Simulation summary

Formula & Symmetry & Functional & Remark & Formation energy per atom [eV per atom] \\
\hline
trigonal K₂PtC₂ (potassium platinum carbide) & P3̄m1 & PET-MAD-S 1.6 (machine-learned potential) & - & -0.22 \\
orthorhombic WMo₂Si₆ (tungsten molybdenum silicide) & C222 & PW91 & doubtful: it includes the strain energy of another functional's geometry & -0.35 \\